At the r2SCAN+rVV10 level, the band of the Ge-Si stretch of SiH2 bonded to C and Ge (one mode per cell) at the reacting site after the step SiH3CH3(g) → SiH2CH3* + H* (at neighbouring atoms of two dimers in one row (bare Si and bare Ge)) on clean Si(001)-(2×1) surface (2.4 nm² surface cell) (remark: the product may have lower forms) shows a bond length averaged over the stretching bonds of 2.375 Å and a longitudinal interatomic force constant (Cartesian IFC) of the bond of 8.4 eV/Å².